Computed values

| crystal | space group | system | functional | remark | E_f [eV] |
|---|---|---|---|---|---|
| Al4PSb3 | R3m | neutral phosphorus-site vacancy, vs. pure elements, 32 atoms/cell | r²SCAN | - | 3.72 |
| Pd4Au3Al | I4/mmm | neutral aluminum-on-gold antisite defect (next to 4 Al and 8 Pd), vs. pure elements, 32 atoms/cell | OFR2 | doubtful: it includes the strain energy of another functional's geometry | -2.05 |
| Ba2Pd3Ga4Sn | C222 | neutral hydrogen at an interstitial site, vs. pure elements, 30 atoms/cell | vdW-DF2 | doubtful: it includes the strain energy of another functional's geometry | 0.35 |
| ScNb2B6 | P-31m | neutral scandium-site vacancy, vs. pure elements, 54 atoms/cell | r²SCAN | - | 3.62 |